Calculated properties

compound	space group	case	method	magnetic moment of Ru (at the transition state) [μB]	relaxation volume (at the transition state) [Å³]	shortest Ru-Al distance (at the transition state) [Å]	shortest Ru-Ti distance (at the transition state) [Å]
Ti2AlC	P63/mmc	Ru migration by the interstitial mechanism	DFT-r2SCAN	0.11	9.2	2.33	2.48